Computed values

[HSE06 on r2SCAN+rVV10 geometries] free-standing (100) slab of nonpolar orthorhombic (Pbcn) Hf₀.₅Zr₀.₅O₂ with 6 cation layers, alternating Hf/Zr planes, 2 F substituting for each of 1 O per 30 Å² per side, indexed to a 4.9 × 5.7 × 5.2 Å cell (remark: not checked against measurements; the k-mesh can miss a band edge): electron affinity from the bulk CBM, averaged over both surfaces = 3.19 eV